formula, space group, system, theory, remark, result
Bi2CaMn2, P21/m, -, HSE06, not the ground state; doubtful: it relaxed to a cell whose proportions differ from the given one's by over 8%, formation enthalpy -0.39 eV/atom
MoPt3, Pmmn, -0.8% biaxial strain in the (100) plane, r2SCAN, -, volume 15.1 Å^3/atom